Calculated properties

GGA-PBEsol run on In3Al2AsSb4 (C2), (100) surface, 19.8 Å film finished: calculated VBM–CBM gap = 0.79 eV
HSE run on NiCu4Al2 (R3m), (11-20) surface, 4.0 Å film finished: calculated VBM–CBM gap = 0.00 eV
GGA-PBEsol run on TaMoB, (001)-oriented film, about 8 Å thick (on the ordered crystal's own axes), with Re for the outermost Mo finished: workfunction = 4.13 eV
MACE-MPA-0 (machine-learned potential) run on RuRhFe2P4 (Pm, no. 6) finished: bulk modulus B_0 = 189 GPa
HSE run on TiNb4C4 (I4/m), (001) surface, 8.9 Å film finished: calculated VBM–CBM gap = 0.00 eV
r²SCAN run on BaAuZn2Ge (I4mm, no. 107), neutral antisite Zn on the Ge sublattice, 25-atom cell, from the pure elements finished: formation energy E_f = 0.68 eV
LDA run on LaScSe2 (11-20) surface (R-3m, no. 166), 11.9 Å film (remark: doubtful: it includes the strain energy of another functional's geometry) finished: γ_surf = 1.02 J/m²
r2SCAN+D3(BJ) run on In3GaSe2S2 (Pm, no. 6), isolated sheet, 2 layers finished: calculated VBM–CBM gap = 1.60 eV
BLYP run on IrBiSe (P213) (remark: doubtful: it includes the strain energy of another functional's geometry) finished: ΔH_f = -0.02 eV atom⁻¹
GGA-PBEsol run on SrFeN2 (010) surface (P21/c, no. 14), 15.3 Å film finished: calculated VBM–CBM gap = 0.00 eV
GAM run on Sc5Co2Au (Fmmm, no. 69), neutral antisite Au on the Sc sublattice (site 3 of 3), 32-atom cell finished: N(E) within ~0.4 eV of E_F = 1.039 states/eV per atom
HSE run on SrPdTe (11-20) surface (P-6m2, no. 187), 9.2 Å film finished: calculated VBM–CBM gap = 1.23 eV
SevenNet-l3i5 (machine-learned potential) run on SmNi2Sb2 (100) surface (P4/nmm, no. 129), 4.4 Å film (remark: not the ground state) finished: γ_surf = 0.63 J/m²
MACE-MPA-0 (machine-learned potential) run on layered antiperovskite Na4OI2 (100) surface, 4.6 Å film finished: γ_surf = 0.23 J/m²
MACE-MPA-0 (machine-learned potential) run on In2GaP2As (P-3m1, no. 164), neutral vacancy on the P sublattice, 24-atom cell, from the pure elements finished: formation energy E_f = 0.03 eV
GGA-PBEsol run on HoMn2Si2 (100) surface (I4/mmm, no. 139), 3.8 Å film finished: N(E) within ~0.2 eV of E_F = 1.461 states/eV per atom, spin polarisation of the electronic states near the Fermi level = -56.91 %, largest atomic spin magnetic moment = 3.545 μB